r2SCAN + spin-orbit coupling + Boltzmann transport predicts that IrO2 (space group No. 136) (remark: the same calculation in r2SCAN missed its lab check) has an a-axis electron mean free path at 295 K, ρλ/ρ_ph of 11.7 nm, an EMFP at 295 K, ∥ c (ρλ product / phonon-limited resistivity) of 9.83 nm, an a-axis electron mean free path at 295 K (current-weighted average) of 13.4 nm and a current-weighted electron mean free path along the c axis at 295 K of 10.4 nm. ωB97X-D3(BJ) predicts that the TS of the protolysis SiH2I2(g) + HCl(g) → SiHClI2(g) + H2(g) (singlet-state reaction) has a forming-bond distance r(H–H) of 0.92 Å and a forming-bond H-H bond order (Mayer) of 0.44. scalar-relativistic r2SCAN predicts that an isolated system of one neutral arsenic atom and one neutral hafnium atom (lowest electronic state found, unrestricted calculation) has a ⟨S²⟩ at 1.4 Å of 1.43, a ⟨S²⟩ at 1.5 Å of 1.40, a ⟨S²⟩ at 1.6 Å of 1.14, a ⟨S²⟩ at 1.8 Å of 0.76, a ⟨S²⟩ at 2 Å of 0.76 and a ⟨S²⟩ at 2.2 Å of 0.76. HSE06 predicts that substitutional H (H_Si) in Si (remark: this method missed its lab check on levels) has a zero-phonon line energy E_ZPL for capture of a hole by the defect with charge -1 of 0.81 eV. B2GP-PLYP-D3(BJ)//ωB97X-D3(BJ) gives the gas-phase ion-pair formation e⁻ + RhCp(C2H4)(CO) → RhCp(CO)⁻ + C2H4⁺ + e⁻ (remark: not checked against measurements) a reaction threshold energy from thermochemistry at 0 K of 10.83 eV. r2SCAN + spin-orbit coupling + a Boltzmann size-effect model predicts that LaOs2Si2 (space group I4/mmm) (averaged over orientations, single crystal with fully diffuse surfaces) (remark: not checked against measurements; its bulk resistivity comes from a calculation that missed its lab check) has a thin-film resistivity at 295 K and 5 nm thickness of 42.7 uOhm cm, a thin-film resistivity at 295 K and 10 nm thickness of 33.4 uOhm cm, a thin-film resistivity at 295 K and 20 nm thickness of 28.6 uOhm cm and a thin-film resistivity at 295 K and 50 nm thickness of 25.9 uOhm cm. ωB97M-V/SMD//B3LYP-D4 predicts that the aqueous cleavage of the Si-N bond of Si(NH2)(OH)2-NH2 (a cluster model of silicon nitride) by F⁻ (3 further explicit waters, etchant at 1 mol/L, associative path) (remark: this method missed its lab check; in ωB97M-V/SMD it lies below a neighboring minimum, so is no barrier from that side) has a ΔG(TS3, H transfer) vs. separated reactants at 25 °C of 31.3 kJ mol⁻¹. r2SCAN with half a core hole gives an O atom (neighbours Zn at 1.90 Å (which has 4 O), In at 2.05 Å (5 O), In at 2.06 Å (6 O)) in a-InGaZnO (In:Ga:Zn = 3:1:2) (melt-quench model no. 1, without defects, 1 eV smearing, energy calibration from the experimental ZnO peak position) (remark: such values missed their lab check; a learned potential made the glass) an O K-edge absorption onset at a cross section of 0.25 Mb of 531.51 eV, an absorption-weighted mean photon energy ⟨E⟩ at the O K edge from 528 to 548 eV of 538.66 eV, an O K-edge XAS peak position (1st of 5 peaks) of 533.9 eV, a position of the 2nd of 5 oxygen K-edge absorption peaks of 537.0 eV, a photon energy at the 3rd of 5 O K-edge absorption maxima of 539.7 eV and an O K-edge XAS peak position (4th of 5 peaks) of 541.8 eV. r2SCAN+rVV10//rev-vdW-DF2 predicts that CH2C(CH2)CHO* dissociation to CH2C(CH2)CO* + H* at the (0001) surface of ruthenium (remark: not checked against measurements) has an energy change of the surface reaction, each species adsorbed on its own of -0.25 eV. RPBE//rev-vdW-DF2 gives the surface reaction TiH* → Ti* + H* on the N/Ti-terminated TiN(100) surface (remark: this method puts whole depositions too far uphill) an energy change of the surface reaction, each species adsorbed on its own of 0.93 eV. r²SCAN gives polar orthorhombic (Pca21) HfO2 with La on 6.25% of the cation sites and compensating vacancies on 1.56% of the O sites (ε_biax = -2%, (001) film, one Hf30La2O63 SQS, monodomain, axes: 1 long, 3 along P (P = 0 in fluorite)) (remark: not checked against measurements) a d33,f along the film normal of -1.86 pm/V. r2SCAN+rVV10 predicts that a single Ru adatom on one layer of pseudomorphic Ta on Mo(110) (remark: the added element's arrangement is assumed) has a nearest-neighbour distance to Ta at the saddle point for the most facile hop of 2.37 Å, a height above the topmost atom of the clean surface at the saddle point of the lowest-barrier hop of 1.86 Å, a net Bader charge at the saddle point of the lowest-energy hopping path of -0.86 e and an adatom spin moment magnitude (Hirshfeld) at the lowest-barrier hopping saddle point of 0.00 Bohr magnetons.